KV3Si6O17 in Cm | r2SCAN+U+rVV10 | maximum local moment m_max: 1.55 μB | magnetic polarization J: 0.00 T | FM stabilisation energy against the most favourable competing order: -10 meV per magnetic atom
K4Ti5(CN2)10 in C2/m | DFT-r2SCAN (remark: the magnetic order is undecided) | maximum local moment m_max: 0.60 μB | magnetic polarization J: 0.09 T | spin polarization ratio at the Fermi energy (absolute value): 100 % | FM stabilisation energy against the most favourable competing order: 0.0 meV per magnetic atom
Sc2Co4SnGe in P4/mmm | DFT-PBEsol | maximum local moment m_max: 0.61 μB | magnetic polarization J: 0.22 T | spin polarization ratio at the Fermi energy (absolute value): 90 % | FM stabilisation energy against the most favourable competing order: 18 meV per magnetic atom
TiV2Mn4Ga in I4/mmm | DFT-r2SCAN | maximum local moment m_max: 2.54 μB | magnetic polarization J: 0.40 T | spin polarization ratio at the Fermi energy (absolute value): 20 %
CrNb2Se4 in C2/m | r2SCAN+rVV10 | maximum local moment m_max: 3.23 μB | magnetic polarization J: 0.00 T | spin polarization ratio at the Fermi energy (absolute value): 0.00 % | FM stabilisation energy against the most favourable competing order: -11 meV per magnetic atom
VO2 in P2_1/c | r2SCAN+U | maximum local moment m_max: 0.80 μB | magnetic polarization J: 0.35 T | FM stabilisation energy against the most favourable competing order: 14 meV per magnetic atom
YFeScCrN4 in Cmc2_1 | DFT-r2SCAN | maximum local moment m_max: 2.97 μB | magnetic polarization J: 0.00 T | FM stabilisation energy against the most favourable competing order: -318 meV per magnetic atom
Bi2RuO7 in C2/c | r2SCAN+rVV10 | maximum local moment m_max: 0.35 μB | magnetic polarization J: 0.00 T
CoGa2O5 in C2/m | r2SCAN+U | maximum local moment m_max: 0.61 μB | magnetic polarization J: 0.00 T | FM stabilisation energy against the most favourable competing order: -14 meV per magnetic atom
Co2Ni6Cu2H5 in Cmmm | DFT-r2SCAN (remark: the magnetic order is undecided) | maximum local moment m_max: 1.93 μB | magnetic polarization J: 0.00 T | spin polarization ratio at the Fermi energy (absolute value): 0.00 % | FM stabilisation energy against the most favourable competing order: -1 meV per magnetic atom
Mn3Ag in Cmcm | DFT-r2SCAN | maximum local moment m_max: 4.13 μB | magnetic polarization J: 0.71 T | spin polarization ratio at the Fermi energy (absolute value): 2 % | FM stabilisation energy against the most favourable competing order: -101 meV per magnetic atom
Y2Cr2S5 in P21/c | r2SCAN+rVV10 | maximum local moment m_max: 3.42 μB | magnetic polarization J: 0.00 T | FM stabilisation energy against the most favourable competing order: -25 meV per magnetic atom
La3NiBSe7 in P6_3 | DFT-r2SCAN | maximum local moment m_max: 1.33 μB | magnetic polarization J: 0.00 T | FM stabilisation energy against the most favourable competing order: -69 meV per magnetic atom
V2OS3 in C2/m | r2SCAN+rVV10 (remark: the magnetic order is undecided) | maximum local moment m_max: 1.05 μB | magnetic polarization J: 0.22 T | spin polarization ratio at the Fermi energy (absolute value): 78 % | FM stabilisation energy against the most favourable competing order: 3 meV per magnetic atom
HoMnPS in P6_3mc | r2SCAN+rVV10 (remark: 4f moments left out) | maximum local moment m_max: 3.95 μB | magnetic polarization J: 0.00 T | FM stabilisation energy against the most favourable competing order: -176 meV per magnetic atom
SrMnGa2O6 in C2/c | r2SCAN+U (remark: the magnetic order is undecided) | maximum local moment m_max: 2.65 μB | magnetic polarization J: 0.00 T | FM stabilisation energy against the most favourable competing order: 0.0 meV per magnetic atom